Computed values

hexagonal yttrium iridium phosphide (YIrP) (P-62m) | PET-OMat-S (machine-learned potential) | C44: 60.88 GPa | ν (Hill average): 0.327 | longitudinal wave speed cL in a polycrystal: 4.828 km/s | polycrystalline shear wave velocity: 2.449 km/s | Debye temperature (elastic): 316.7 K